With transition-state theory on rev-vdW-DF2//r2SCAN+rVV10 (no better than guessing on published processes), we obtain for the initial uptake of MoCl5 after the inhibitor hexafluoroacetylacetone (enol) (100 Pa; a layer with a one-molecule gap in each cell wherever it stays) on bare Mo(110) versus amorphous Si3N4 with surface densities of 4.3 nm⁻² NH2 and 4.3 nm⁻² NH (precursor pressure of 10 Pa) (remark: this method missed its lab check on sticking probabilities; first steps on ideal surfaces, not a film's selectivity; one patch of a glass that a learned potential made; the slab has a lower form; this approach missed its lab check on selectivity; uptake on Mo(110) may be too high; uptake on Si3N4 is rough) a log10 uptake rate on Mo(110) minus log10 uptake rate on Si3N4 at 250 °C of 4.8, a log10 uptake rate on Mo(110) minus log10 uptake rate on Si3N4 at 400 °C of 4.8 and a log10 uptake rate on Mo(110) minus log10 uptake rate on Si3N4 at 550 °C of 4.8.